Computed values

SnO [P4/nmm], cleavage fracture on (001) planes, litharge structure, cleaved between atomic planes 2.48 Å apart, Sn-terminated on both faces | r²SCAN+rVV10 (remark: on a k-mesh that may miss the band edges) | calculated band-gap energy at an unrelaxed cleavage opening of 0.15 Å: 0.10 eV | calculated band-gap energy at an unrelaxed cleavage opening of 0.3 Å: 0.15 eV | calculated band-gap energy at an unrelaxed cleavage opening of 0.45 Å: 0.18 eV | calculated band-gap energy at an unrelaxed cleavage opening of 0.6 Å: 0.22 eV | calculated band-gap energy at an unrelaxed cleavage opening of 0.8 Å: 0.25 eV | calculated band-gap energy at an unrelaxed cleavage opening of 1.05 Å: 0.28 eV
AlN [P63mc], cleavage fracture on (01-12) planes, wurtzite phase, corrugated cleavage surface, interlock depth 0.61 Å, N termination on both sides | r2SCAN meta-GGA (remark: this cut was chosen for its relaxed work, and a flat one may break fewer bonds; on a k-mesh that may miss the band edges) | calculated band-gap energy at an unrelaxed cleavage opening of 1.05 Å: 1.42 eV | calculated band-gap energy at an unrelaxed cleavage opening of 1.4 Å: 0.36 eV | calculated band-gap energy at an unrelaxed cleavage opening of 1.9 Å: 0.38 eV | calculated band-gap energy at an unrelaxed cleavage opening of 2.6 Å: 0.23 eV | calculated band-gap energy at an unrelaxed cleavage opening of 3.6 Å: 0.00 eV
BAs [F-43m], in compression along [111], other stresses relaxed | r2SCAN meta-GGA (remark: on a k-mesh that may miss the band edges) | calculated E_gap (compressive strain = 22%): 0.00 eV | calculated E_gap (compressive strain = 23.1%): 0.00 eV | calculated E_gap (compressive strain = 23.6%): 0.00 eV | calculated E_gap (compressive strain = 24%): 0.00 eV | calculated E_gap (compressive strain = 24.5%): 0.00 eV | calculated E_gap (compressive strain = 25%): 0.00 eV
InP [F-43m], periodically ordered alloy containing 1 Cd_In per 8 In lattice sites, neutral In7CdP8 supercell, space group F-43m, (111)[11-2] shear, all other stress components relaxed | HSE06 on r²SCAN geometries (remark: on a coarse k-mesh that may miss the band edges) | HOMO–LUMO gap at the maximum r2SCAN stress (zero if the dopant introduces carriers): 0.00 eV
GaN [P63mc], cleavage fracture along a (10-10) sheet of H_i defects, hexagonal wurtzite, hydrogen sheet concentration 12.09 atoms per nm² or 2 for every primitive 2D cell, uncharged cell, split between atomic planes spaced 1.84 Å, each surface exposing both Ga and N | r2SCAN meta-GGA (remark: the guests' form in the crystal is probably only metastable; on a k-mesh that may miss the band edges) | calculated band-gap energy at an unrelaxed cleavage opening of 0.25 Å: 1.57 eV | calculated band-gap energy at an unrelaxed cleavage opening of 0.45 Å: 1.23 eV | calculated band-gap energy at an unrelaxed cleavage opening of 0.65 Å: 0.90 eV | calculated band-gap energy at an unrelaxed cleavage opening of 0.85 Å: 0.59 eV | calculated band-gap energy at an unrelaxed cleavage opening of 0.9 Å: 0.33 eV | calculated band-gap energy at an unrelaxed cleavage opening of 1.4 Å: 0.00 eV
CdS [F-43m], in tension along [111], other stresses relaxed | HSE06 on r²SCAN geometries (remark: on a coarse k-mesh that may miss the band edges) | energy gap Eg at the strain of maximum r2SCAN stress: 1.29 eV
LiTaO3 [R3c], LiNbO3-type structure, in biaxial tension in (0001), equal strains in the plane, free along its normal | r2SCAN meta-GGA (remark: the structure may change to another form before the highest stress; on a k-mesh that may miss the band edges; past the first instability in r2SCAN) | calculated Eg at 23% in-plane biaxial strain: 2.83 eV | calculated Eg at 23.5% in-plane biaxial strain: 2.77 eV | calculated Eg at 24% in-plane biaxial strain: 2.43 eV
Ge [Fd-3m], periodically ordered alloy containing 1 Si_Ge per 16 Ge lattice sites, neutral Ge15Si supercell, space group F-43m, (111)[11-2] shear, all other stress components relaxed | HSE06 on r²SCAN geometries (remark: on a coarse k-mesh that may miss the band edges) | HOMO–LUMO gap at the maximum r2SCAN stress (zero if the dopant introduces carriers): 0.00 eV
SnBaO3 [Pm-3m], cubic perovskite, [100] uniaxial-stress tensile loading, transverse and shear stresses relaxed | HSE06 on r²SCAN geometries (remark: past the first instability in r2SCAN; on a coarse k-mesh that may miss the band edges) | energy gap Eg at the strain of maximum r2SCAN stress: 1.20 eV
GaSb [F-43m], shear plane (111), shear direction [11-2], constant isotropic confining pressure 8 GPa, all other stresses relaxed, stress and strain zeroed after pressurization | r2SCAN meta-GGA (remark: on a coarse k-mesh that may miss the band edges) | energy gap Eg at the strain of maximum r2SCAN stress: 0.00 eV